Simulation summary

Crystal, Functional, Result
"CoSi2 (110) on a NaAlF4 (010) substrate, fit 2", r²SCAN+rVV10, shortest distance across 2.94 Å; interface dipole 0.497 eV
Rh (111) on a ZnPdF6 (01-12) substrate, r²SCAN+rVV10, shortest distance across 1.98 Å; interface dipole -2.43 eV
YSe (100) on a RbTmO2 (0001) substrate, r²SCAN+rVV10, shortest distance across 3.74 Å; interface dipole 1.27 eV
LaRu2 (100) on a BaMoO4 (001) substrate, r²SCAN+rVV10, shortest distance across 1.98 Å; interface dipole -0.0423 eV
"Ag (110) on an AgCl (110) substrate, fit 4", r²SCAN+rVV10, shortest distance across 2.77 Å; interface dipole -1.19 eV
Pm-3m Cu3Au(111) on Pnma BeAl2O4(100), r²SCAN+rVV10, shortest distance across 2.13 Å; interface dipole 0.575 eV
"TiGa3 (101) on a Rb2S (111) substrate, fit 2", r²SCAN+rVV10, shortest distance across 2.31 Å; interface dipole 3.23 eV
BaBr2 (100) on a cubic BN (100) substrate, r²SCAN+rVV10, shortest distance across 2.12 Å
Dy (10-10) on a Si3Ge (110) [diamond structure (100)] substrate, r²SCAN+rVV10, shortest distance across 2.71 Å; interface dipole -1.18 eV
I4/mmm VNi3(001) on P63/mmc BaNiO3(11-20), r²SCAN+rVV10, shortest distance across 1.68 Å; interface dipole 0.543 eV
Pt (111) on an AgGaTe2 (101) substrate, r²SCAN+rVV10, shortest distance across 2.38 Å; interface dipole 0.997 eV
Cu (110) on a SrF2 (111) substrate, r²SCAN+rVV10, shortest distance across 2.12 Å; interface dipole 1.34 eV
SrRuO3 (100) on a hexagonal Si3N4 (10-10) substrate, r²SCAN+rVV10, shortest distance across 1.42 Å; interface dipole -1.18 eV
TmMg (110) on a TiO2 (110) (P42/mnm) substrate, r²SCAN+rVV10, shortest distance across 2.11 Å; interface dipole -1.18 eV
LaOS (201) on a Ge (100) substrate, r²SCAN+rVV10, shortest distance across 1.80 Å; interface dipole -0.357 eV
Fm-3m Au(111) on Pm-3m Rb3AuO(110), r²SCAN+rVV10, shortest distance across 3.29 Å; interface dipole 3.63 eV
"Au (110) on a CaS (100) substrate, fit 2", r²SCAN+rVV10, shortest distance across 2.53 Å; interface dipole 1.79 eV
"Ru (10-11) on a rhombohedral Ga2O3 (0001) substrate, fit 2", r²SCAN+rVV10, shortest distance across 2.33 Å; interface dipole 0.514 eV
Mo2B (101) on a Bi2Se3O10 (100) substrate, r²SCAN+rVV10, shortest distance across 1.39 Å; interface dipole -1.89 eV
Ag (111) on a CaMg2As2 (0001) substrate, r²SCAN+rVV10, shortest distance across 2.65 Å; interface dipole 1.24 eV
Pt (100) on an AcOBr (001) substrate, r²SCAN+rVV10, shortest distance across 2.65 Å; interface dipole 1.22 eV
Au (111) on a tetragonal HfO2 (001) substrate, r²SCAN+rVV10, shortest distance across 2.36 Å; interface dipole 0.157 eV
P4/mmm TiAl(101) on Fm-3m CaO(100), r²SCAN+rVV10, shortest distance across 1.89 Å; interface dipole 2.83 eV
"SrTl (110) on an InGaP2 (112) [zincblende (110)] substrate, fit 2", r²SCAN+rVV10, shortest distance across 3.00 Å; interface dipole -1.47 eV
Au (100) on a CuScO2 (10-10) substrate, r²SCAN+rVV10, shortest distance across 2.32 Å; interface dipole 0.720 eV
"SrTiO3 (100) on a Si (100) substrate, fit 4", r²SCAN+rVV10, shortest distance across 1.70 Å; interface dipole -1.10 eV
Cmcm CaAg(010) on I4/mcm KN3(100), r²SCAN+rVV10, shortest distance across 2.45 Å; interface dipole 1.13 eV
"Ho (10-10) on a CaGe2O5 (10-1) substrate, fit 3", r²SCAN+rVV10, shortest distance across 2.08 Å; interface dipole -1.71 eV
K (110) on a MgO2H2 (0001) substrate, r²SCAN+rVV10, shortest distance across 2.58 Å; interface dipole 2.00 eV
BaNb7O9 (001) on a cubic ZnS (110) substrate, r²SCAN+rVV10, shortest distance across 2.74 Å; interface dipole -1.39 eV
TiAlN2 (001) [rock salt (100)] on a Cu2CdSnS4 (001) substrate, r²SCAN+rVV10, shortest distance across 2.24 Å; interface dipole -2.29 eV
YSb (100) on a KN3 (001) substrate, r²SCAN+rVV10, shortest distance across 2.63 Å; interface dipole 0.856 eV